At the B1WC level, YSi2TaO8 in I-4m2 shows a theoretical smallest direct gap of 5.056 eV.